First-principles data

Crystal & Theory & Energy above the quartz form [kJ/mol per T] \\
\hline
LAU-type SiO2 at 225 K and 2 bar & PBE-D3(BJ) & 11.5 \\